Calculated properties

r2SCAN on HSE06 geometries predicts that Mg on In's site in bixbyite In2O3 [Ia-3] (charge +1, spin 1, on the In site with 6 O at a mean 2.19 Å, about C1 symmetry, nucleus: In with 5 O at 2.09 to 2.20 Å, 3.7 Å from the atom with the most spin) (remark: a lower, rearranged state exists; the isotropic part lacks core polarization) has a ¹¹⁵In isotropic hyperfine constant of -79.8 MHz and an anisotropic ¹¹⁵In hyperfine interaction constant b (A∥ = a + 2b) of 0.52 MHz.
DD-PBE0 on HSE06 geometries gives the Si$_{Ga}$–F$_{i}$ center in InGaZnO$_4$ (indium gallium zinc oxide) [P2/m] (Ga and Zn ordered in rows, charge +1, spin 1/2, about C1 symmetry, nucleus: In with 6 O at 2.15 to 2.25 Å, 4.93 Å from the atom with the most spin) (remark: a lower, rearranged state exists; the isotropic part lacks core polarization) a ¹¹⁵In isotropic hyperfine constant of -9.91 MHz and an anisotropic ¹¹⁵In hyperfine interaction constant b (A∥ = a + 2b) of -0.21 MHz.